First-principles data

HSE06 predicts that the Al-Mg pair (Al_Si–Mg_Si) in 4H-silicon carbide (remark: shallow levels aren't counted) has a highest stable charge of 0 e and a lowest stable charge of -3 e.
HSE06 gives the Ba-Lu pair (Ba_Hf–Lu_Hf) in baddeleyite-type hafnium dioxide (remark: the host may rearrange around Ba_Hf–Lu_Hf(0); shallow levels aren't counted) a highest stable charge of 0 e.
HSE06 predicts that the Cd-F pair (Cd_Ga–F_i) in GaN (gallium(III) nitride) (remark: Cd_Ga–F_i(+1) can rearrange into a lower defect; Cd_Ga–F_i can rearrange into a lower defect; shallow levels aren't counted) has a highest stable charge of 1 e.
HSE06 gives Ca on Zr's site next to Sc on Zr's site in monoclinic ZrO2 (P21/c) (remark: the host may rearrange around Ca_Zr–Sc_Zr(0); shallow levels aren't counted) a highest stable charge of 0 e.
HSE06 gives C on Al's site next to La on Al's site in α-Al2O3 (R-3c) (remark: C_Al–La_Al(+3) may not be converged; the host may rearrange around C_Al–La_Al(+3); shallow levels aren't counted) a highest stable charge of 3 e.